At the r²SCAN level, interstitial H in amorphous In-Sn-Zn oxide (In:Sn:Zn = 1:1:1) (150-atom sample no. 2) (remark: a learned potential made the glass; not checked against measurements) shows a ⟨E⟩ over all O sites minus E of the most stable configuration found, charge state +1 of 0.99 eV and a standard deviation of the energy over all O sites, charge +1 of 0.39 eV.

According to r²SCAN, H interstitial in an amorphous Sn-Zn mixed oxide (Sn:Zn = 1:2 by moles of metal) (154-atom sample no. 1) (remark: a learned potential made the glass; not checked against measurements) has a ⟨E⟩ over all O sites minus E of the most stable configuration found, charge state +1 of 0.99 eV and a standard deviation of the energy over all O sites, charge +1 of 0.39 eV.